DFT results

According to GGA-PBEsol, Ta2MoB6 (tantalum molybdenum boride) [R-3m, No. 166] (remark: doubtful: the cell and its end members may not have kept one structure) has a formation energy referenced to the P6/mmm phases of TaB2 and MoB2 of 6.677 meV/atom.